Within r2SCAN with half a core hole, an O atom (of a hydroxyl; neighbours Zn at 2.04 Å (which has 6 O), Zn at 2.06 Å (4 O), In at 2.24 Å (6 O); H at 0.975 Å; 0.98 Å from the defect) at interstitial H (charge +1; as a hydroxyl; nearest metals Zn at 2.4 Å, Zn at 2.5 Å, Ga at 2.6 Å, In at 2.8 Å and Zn at 2.8 Å) in amorphous InGaZnO₄ cooled from the melt at 270 K/ps (broadened by 1 eV, energy scale aligned to the experimental peak of ZnO) (remark: not checked against measurements; a learned potential made the glass; includes a lasting rearrangement of the glass) is found to have an O K-edge absorption cross section at the 1st of 3 peaks of 1.32 Mb, a cross section at the 2nd of 3 maxima in the O K-edge NEXAFS of 1.25 Mb and an O K-edge NEXAFS cross section at the 3rd of 3 maxima of 0.73 Mb.